Simulation summary

formula & space group & case & method & density of states within about 0.2 eV of the Fermi level [states/eV per atom] & mean Fermi velocity [10⁵ m/s] \\
\hline
NiAs-type MoN & P63/mmc & +2.4% uniaxial strain along [0001], other dimensions held & DFT-r2SCAN & 0.486 & 6.855 \\